First-principles data

Crystal; Space group; Method; Density [g/cm³]; Formation energy ΔE_cp relative to the most competing phases [meV/atom]; Cohesion energy [eV per atom]
OsIn32As7P24; P2; r²SCAN+rVV10; 5.09; 86; 3.39